| compound | symmetry | functional | E_form [eV per atom] |
|---|---|---|---|
| Rh3Sn | Pm-3m | r²SCAN | -0.24 |
| Li2AgZnF6 | P1 | r²SCAN | -2.40 |
| GeP₄ | P2₁/c | r²SCAN | 0.14 |
| Y₂Ru₃Ga₅ | Ibam | r²SCAN | -0.58 |
| CuS₂O₆F₂ | P1̄ | r2SCAN+U+rVV10 | -1.51 |
| SrCuCr₂O₈ | P1̄ | r²SCAN | -1.94 |
| ScGaSn | Cmcm | r²SCAN | -0.44 |
| Rh2CuSn2 | Pmma | r²SCAN | -0.36 |
| V₃Ir₂Pt | Imma | r²SCAN | -0.60 |
| Ir2Cu2Zn3 | P-1 | r²SCAN | -0.11 |
| YbU₄N₅ | R3̄m | r²SCAN | -1.56 |
| C8H6N6O5 | P-1 | r2SCAN+rVV10 | -0.03 |
| Zn₃PCl₃ | Pm | r2SCAN+rVV10 | -1.00 |
| La₂FeAl | Cm | r²SCAN | -0.02 |
| AgInHfTe₃ | Cmcm | r2SCAN+rVV10 | -0.53 |
| RbPuVCl6 | P-31c | r2SCAN+U+rVV10 | -2.09 |
| Mg4Pt7Ga6 | Im-3m | r²SCAN | -0.77 |
| K₂PdC₂ | P3̄m1 | r²SCAN | -0.06 |
| CoAl₂S₄ | Fd3̄m | r²SCAN | -1.05 |
| Ti₃NbN | C2/m | r²SCAN | -0.80 |
| SrCu₄As₂ | P4₂/mnm | r²SCAN | -0.38 |
| K₂PO₄ | P2₁/c | r²SCAN | -2.24 |
| RaAc₂ZnS₅ | I4/mcm | r2SCAN+rVV10 | -2.21 |
| C₂₀H₈S₂ | P2₁/c | r2SCAN+rVV10 | 0.07 |